DFT results

crystal & symmetry & case & functional & remark & result & experiment \\
\hline
Ba2P7Cl & P21/m & - & r²SCAN+rVV10 & - & rms displacement at 298 K (Cl, a) 0.144 Å; rms displacement at 298 K (Cl, b) 0.230 Å; rms displacement at 298 K (Cl, c) 0.123 Å & - \\
LiSrFeF$_6$ & #14 & at 300 K & r²SCAN+U & - & median free path (heat carriers) 14 nm; median speed (heat carriers) 2.8 km/s; median lifetime (heat carriers) 4.4 ps & - \\
indium vanadate-I & - & electrons & r²SCAN with spin–orbit coupling & - & highest power factor over relaxation time (300 K) 8.6 ×10¹⁰ W/(m K² s); highest power factor over relaxation time (600 K) 9.8 ×10¹⁰ W/(m K² s); highest power factor over relaxation time (900 K) 9.5 ×10¹⁰ W/(m K² s) & - \\
stannite Ag2CdGeSe4 & I-42m & holes & HSE06 with spin–orbit coupling & - & Seebeck coefficient at 300 K (doping 1e+18 per cm³) 440 μV/K; Seebeck coefficient at 300 K (doping 1e+19 per cm³) 264 μV/K; Seebeck coefficient at 300 K (doping 1e+20 per cm³) 137 μV/K; Seebeck coefficient at 300 K (doping 1e+21 per cm³) 70 μV/K & - \\
Ag2BeSiSe4 & I-4 & - & DFT (r2SCAN) & - & strongest Raman line 223 cm-1; strongest Raman line percent of area 42; strongest Raman line efficiency 2200 ×10⁻⁹ per cm per sr; total Raman efficiency 5100 ×10⁻⁹ per cm per sr; mean electronic permittivity 6.87 & - \\
LiNbO3-type ZnSnO3 & R3c & - & DFT (r2SCAN) & signs depend on the cell's orientation & electrons' part of the Pockels coefficient (r13) -0.33 pm/V; electrons' part of the Pockels coefficient (r33) 0.17 pm/V; electrons' part of the Pockels coefficient (r51) -0.34 pm/V; electrons' part of the Pockels coefficient (r22) -0.15 pm/V & - \\
Ta$_5$Se$_2$ & #139 & - & DFT (r2SCAN) & - & resistivity rise at 300 K 0.35 % per K; resistivity at 77 K 11 μΩ cm; resistivity of 8nm wire along best of three axes at 300 K 52 μΩ cm; current weighted mean free path at 300 K 3.1 nm; Drude lifetime at 300 K 6.4 fs; electronic thermal conductivity by Wiedemann Franz at 300 K 12 W/(m K) & - \\
La$_3$SiO$_2$N$_3$ & #42 & - & DFT (r2SCAN) & - & hole Frohlich coupling 2.45; hole polaron binding 130 meV; hole polaron mass 1.7 m_e; mean longitudinal polar phonon 51 meV & - \\
cubic zirconium vanadate & #205 & - & DFT (r2SCAN) & - & energy above hull 0.0 meV/atom; cohesive energy 6.38 eV/atom; density 2.86 g/cm³ & density = 3.0223 g/cm³ (cubic, ceramic, 300 K, XRD Rietveld refinement) \\
BaRh$_2$ & #227 & - & DFT (r2SCAN) & - & mean on site force constant (Ba) 87 N/m; mean on site force constant (Rh) 65 N/m & - \\
PbZrS$_3$ & #62 & - & DFT (r2SCAN) & without LO-TO splitting & highest zone-center phonon frequency 335 cm⁻¹ & - \\
Na$_3$Y$_3$(BO$_3$)$_4$ & #186 & - & DFT (r2SCAN) & - & electronic permittivity 2.62; ionic permittivity 5.83; refractive index 1.62; birefringence 0.003; reflectance below the gap 0.056; electronic polarisability 25.2 Å³ per formula unit & - \\